{"formula": "BaCuSi", "sg": "P2_13", "xc": "PBEsol", "mean density of states in a window of roughly ±0.4 eV centred on E_F [states/eV per atom]": 0.559}